| Crystal | Space group | Case | Method | Surface formation energy [J/m2] |
|---|---|---|---|---|
| Al3Ni2Mn | P-3m1, trigonal | (11-20) surface | DFT (r2SCAN) | 1.62 |
| cubic VSrO3 | - | (110) surface | DFT (r2SCAN) | 1.32 |
| AgCuZnSnTe4 | I-4 | (103) surface | r2SCAN+rVV10 | 0.51 |
| Al2ZnGe3Te3 | C2/m, monoclinic | (001) surface | DFT (r2SCAN) | 0.04 |
| AlTa2Ti2C3 | R-3m, rhombohedral | (10-14) surface | DFT (r2SCAN) | 2.23 |
| HfPtS4 | P-3m1, trigonal | (01-14) surface | r2SCAN+rVV10 | 0.76 |
| Li2PdAl | P42/mmc | (100) surface | DFT (r2SCAN) | 0.97 |
| La2LiAsO6 | R-3, rhombohedral | (10-11) surface | DFT (r2SCAN) | 1.12 |